Computed values

Calculations on TiMoRe (space group P-3m1) with r²SCAN yield a V/N of 15 Å^3/atom. Calculations on CaF2-type UN₂ with PBEsol, harmonic yield a lowest zone-centre optic phonon wavenumber calculated with PBEsol (negative when imaginary) of 313 1/cm, an ω_max(Γ) (PBEsol, no NAC) of 514 1/cm, a PBEsol frequency of the softest cell-doubling mode (negative values denote imaginary modes) of 111 1/cm, a most negative phonon frequency (PBEsol, 0 if no imaginary modes) of -136 1/cm and a PBEsol highest phonon frequency ω_max of 690 1/cm. Calculations on ordered In₀.₅Ga₀.₅Cl₂ (space group Pnna) with r²SCAN+rVV10 with independent particles and HSE06's gap, where absorption reaches 1 per μm yield an absorption onset (α = 1 μm⁻¹) of 4.38 eV. With HSE, we obtain for Sr₃Ga₂TiO₈ (space group P2₁) a computed VBM–CBM gap of 4.8 eV. Calculations on Cs3Rb(TeO3)2 (space group P321) with r²SCAN+rVV10 yield a computed VBM–CBM gap of 3.8 eV. Calculations on YPd₂Sn (space group Fm-3m) with r²SCAN yield a mass per unit volume of 9.07 g/cm3, a decomposition energy (negative if stable) of 27 meV/atom, an atomisation energy per atom of 4.78 eV per atom and an electronic density of states at the Fermi level N(EF) of 0.46 per eV per atom. Calculations on RuPo₂ (space group Pa-3) with r²SCAN yield a mass per unit volume of 11.51 g/cm3, a decomposition energy (negative if stable) of 15 meV/atom and an atomisation energy per atom of 3.59 eV per atom. With r²SCAN, we obtain for Mg₃Rh₃Pb (space group R-3m) a V/N of 18 Å^3/atom. Calculations on YSBr (space group Pnma) with r²SCAN, of the electrons alone, at long wavelengths yield an index of refraction of 2.239 and a birefringence of 0.046. With linear response in PBEsol, we obtain for Nb₅W (space group P-3m1) an electron-phonon coupling parameter λel-ph of 0.86. With r²SCAN, we obtain for NaNdTi2O6 (space group Cmcm) a formation energy per atom of -3.3 eV per atom. Calculations on Cs₂Rb (space group P6₃/mmc) with r²SCAN yield a mass per unit volume of 1.71 g/cm3 and an atomisation energy per atom of 0.70 eV per atom.